WC-type RuB, dilute limit of Pd doping
functional: r²SCAN
heat of solution of Pd on Ru's site: 0.99 eV
heat of solution of Pd on Ru's site at saturation: 1.23 eV
change of volume by one atom of Pd on Ru's site: 1.6 Å³